First-principles data

1. Li2Ta3N5 (lithium tantalum nitride) (C2/m), (110) slab, 7.7 Å film: HSE06 calculated minimum direct energy gap 0.597 eV